Computed values

| formula | symmetry | experimental value | method | remark | energy of formation [eV per atom] |
|---|---|---|---|---|---|
| TiSrO3 | R3c | TiSrO3 (Pm-3m): formation enthalpy = -400.9 kcal/mol (298 K) | DFT (PBEsol) | - | -3.3 |
| B2NP | I-42d | - | DFT-LDA | doubtful: it includes the strain energy of another functional's geometry | -0.8 |